Computed values

a-HfO₂ with an OH site density of 6.7 sites/nm², HfCl4 adsorbed on a full inhibitor layer of 2,2,6,6-tetramethyl-3,5-heptanedione (enol) (bound by Hthd + OH* → C11H19O2* + H2O; 1.7 per nm²), less one molecule per cell,, 1.19 nm² cell by r2SCAN+rVV10 (remark: one patch of a glass that a learned potential made) => d_min(Cl_molecule–Hf_surface) 2.70 Å, d_min(Hf_molecule–O_surface) 2.08 Å, height of the precursor's Hf relative to the undisturbed layer's topmost non-H atom -4.9 Å, net QTAIM (Bader) charge of the adsorbed species -0.20 e